{"compound": "Ag4Au9Ga2", "space_group": "P31m, trigonal", "system": "slab: large", "method": "r2SCAN", "remark": "+0.90 eV on another face", "adsorption energy of COOH less that of HCOO by r2SCAN [eV]": 0.29}